First-principles data

[PBE] cubic SrTiO3 (space group Pm-3m), +3% biaxial strain in the (001) plane: energy difference ΔE with respect to the unstrained lattice = 21.93 meV atom⁻¹, average in-plane normal stress (+ tensile, − compressive) = 8.920 GPa